First-principles data

| crystal | symmetry | system | method | remark | result |
|---|---|---|---|---|---|
| WSi$_2$ (tungsten disilicide) | I4/mmm | C11b structure, in shear on (110) along [1-11], other stresses relaxed | r²SCAN | - | W-Si bond length (most elongated bond of this type) under a shear strain of 0% 2.610 Å; W-Si bond length (most elongated bond of this type) under a shear strain of 1.4% 2.622 Å; W-Si bond length (most elongated bond of this type) under a shear strain of 3.5% 2.641 Å; W-Si bond length (most elongated bond of this type) under a shear strain of 7% 2.677 Å; W-Si bond length (most elongated bond of this type) under a shear strain of 10.5% 2.720 Å; W-Si bond length (most elongated bond of this type) under a shear strain of 14% 2.769 Å |
| the transition state of the gas-phase addition MoO2F2 + SiH4 → MoO(SiH3)(OH)F2 | - | singlet path | ωB97X-D3(BJ) | - | magnitude of the imaginary vibrational frequency 1498 cm⁻¹; Mo–H bond length (additional bond between the reactants) 1.86 Å; MBO of the extra Mo–H bond between the two reactants 0.25; sum of Hirshfeld charges on the atoms of the first reactant -0.13 e |
| Pd$_5$ZnP | P4/mmm | r2SCAN structure | PBEsol + Boltzmann transport with a constant mean free path | the same calculation in r2SCAN missed its lab check | apparent Hall density at T = 295 K based on the magnitude of the average R$_H$ 2.03 ×10²² cm⁻³; μ$_H$(295 K) per nm of mean free path 2.09 cm² V⁻¹ s⁻¹ |
| H_i point defect near the interface of a-ZrO$_2$ on a-Al$_2$O$_3$ | - | 0.6 Å into the amorphous Al2O3 from interface 1, bonded to 1 O at charge +1, bonded to 2 Zr at charge -1 | r²SCAN | one site in one model; the same calculation in HSE06 missed its lab check | effective correlation energy U (negative for negative-U behavior), charge state 0 -2.98 eV |
| the gas-phase dissociative ionization e⁻ + WEtCl5 → WEtCl4 + Cl⁺ + 2 e⁻ | - | - | PBE0-D3(BJ)//ωB97X-D3(BJ) | not checked against measurements | thermodynamic energy threshold E$_{thr}$ at 0 K 14.96 eV |
| the gas-phase reaction [Sr(NEtMe)2]2 → 2 Sr(NEtMe)2 | - | - | a collision-limit estimate on r2SCAN-D4//PBE0-D3(BJ) | not checked against measurements | upper limit of log10 k∞ (k∞ in s⁻¹) at 200 °C -6.4; upper limit of log10 k∞ (k∞ in s⁻¹) at 300 °C -1.9; upper limit of log10 k∞ (k∞ in s⁻¹) at 400 °C 1.2 |
| gaseous [AlFCl2]2 | - | - | PBE0-D3(BJ) | - | distance from the central Al to the ligand F atom 1.808 Å; distance from the central Al to the ligand Cl atom 2.065 Å; q$_{IAO}$ of the central Al 1.23 e; QTAIM atomic charge q(Al) at the central atom 2.50 e; r(M···M) between the two central atoms 2.763 Å |
| an O vacancy near the interface of amorphous Al2O3 on amorphous InGa3Zn2O8 | - | 5.2 Å into the amorphous Al2O3 from interface 1, at a site bonded to 4 Al | HSE06 | one site in one model; one charge is only metastable; a lower structure may be missing; this method missed its lab check; includes rebonding | vertical charge transition level above the VBM of amorphous InGa$_3$Zn$_2$O$_8$ (charge +1 → +2) 1.75 eV; E$_{relax}$ after vertical transition (+1 → +2) 1.91 eV; total mass-weighted displacement, +2/+1 4.1 amu^½ Å |
| Mg-doped rocksalt GaN with 6.25% cation substitution and charge-compensating vacancies on 2.08% of the nitrogen sites | - | stress-free, one quasi-random Ga45Mg3N47 cell | r2SCAN+rVV10 | this method missed its lab check | total energy difference with respect to the wurtzite phase 734.4 meV per formula unit |
| gaseous IrOI2 | - | name: diiodooxoiridium | ωB97X-D3(BJ) | - | internuclear separation R(Ir–O) 1.662 Å; center-to-ligand Ir-I separation 2.485 Å; I-Ir-I bond angle 119 °; angle between the Ir–I and Ir–O bonds 121 ° |
| second transition state of Al-N bond breaking during aqueous etching of AlN with H$_3$PO$_4$ (modeled by the Al(OH)$_2$(H$_2$O)-NHAl(OH)$_2$(H$_2$O) cluster) | - | 3 further explicit waters, etchant at 1 mol/L, a path on which the metal first binds the new group; at this point: Al-N breaks | ωB97M-V/SMD//B3LYP-D4 | - | bond order (Wiberg) of the Al–N linkage to the departing fragment 0.09; intrinsic atomic orbital partial charge on the central aluminum atom 1.55 e; leaving N atom charge (IAO) -1.08 e |
| Ca$_4$Ni$_4$Ge$_3$ | Cmcm | r2SCAN structure, axes a < b < c | r2SCAN + SOC + Boltzmann transport with a constant mean free path | not checked against measurements | transverse ordinary magnetoresistance Δρ/ρ$_0$ (three-axis mean, B × mean free path = 100 T·nm) 4.8 %; transverse ordinary magnetoresistance Δρ/ρ$_0$ (three-axis mean, B × mean free path = 1000 T·nm) 100 %; longitudinal orbital MR (three-axis average, field × mean free path = 100 T nm) 2.9 %; longitudinal orbital MR (three-axis average, field × mean free path = 1000 T nm) 30 % |
| bare Ru(0001) | - | reaction Ti(NMe2)4 → C8H23N4Ti* + H* (by C-H scission; Ti(NMe2)4 = tetrakis(dimethylamido)titanium) at a full inhibitor layer of acetic acid (bound by AcOH → C2H3O2* + ½ H2; 7.6 per nm²), less one molecule per cell,, 1.57 nm² cell | r2SCAN+rVV10 | - | Bader charge of the reacting Ru atom at the transition state 0.07 e; Bader charge of the reacting C atom at the transition state 0.55 e; Bader charge of the reacting H atom at the transition state -0.19 e |
| amorphous InGaZnO$_4$ with a low mass density of 5.24 g cm⁻³ | - | Zn atom (bonded to 4 O; 3.50 Å from the defect) at interstitial H (charge +1; as a hydroxyl; nearest metals Zn at 2.5 Å, Zn at 2.6 Å, Zn at 2.6 Å, In at 2.7 Å and In at 3.2 Å) | LAK on r2SCAN geometries | such values missed their lab check; a learned potential made the glass; includes a lasting rearrangement of the glass | ⁶⁷Zn C_Q 20.7 MHz |
| gaseous Rh(acac)(C2H4)⁻ | - | doublet, anion of: (acetylacetonato)(ethylene)rhodium | ωB97X-D3(BJ) | - | center-to-ligand Rh-O separation 2.215 Å; center-to-ligand Rh-C separation 2.031 Å; C2H4-Rh-O angle 138 degrees; O-Rh-O bond angle 83 ° |
| α-cristobalite SiO$_2$(101) slab terminated by 4.9 single Si–OH groups per nm² of surface | - | etch step (*O)3Hf(OH) + HF(g) + H2O(g) → (*O)3HfF + H2O(g) + H2O(g) (HF replacing OH, with H2O as the proton's relay; Hf in place of the reacting Si atom), 1.63 nm² cell | transition-state theory on HSE06-D3(BJ)//r2SCAN+rVV10 | r2SCAN+rVV10 missed its lab check on barriers; a barrierless path may exist; the products lie above the transition state; the saddle may be that of another motion | log10 of the rate constant of crossing the barrier in s⁻¹ (from an intermediate, 25 °C) 3.4; log10 of the rate constant of crossing the barrier in s⁻¹ (from an intermediate, 250 °C) 7.9; log10 of the rate constant of crossing the barrier in s⁻¹ (from an intermediate, 600 °C) 10.3 |